Crystal, System, Theory, Remark, "Adsorption energy of the intact molecule, negative when bound [eV]"
amorphous HfO2 with 6.7 OH per 100 Å² of surface, "octylphosphonic acid adsorbed, surface cell area 2.39 nm²", r2SCAN+rVV10, not checked against measurements; one patch of a glass that a learned potential made, -2.39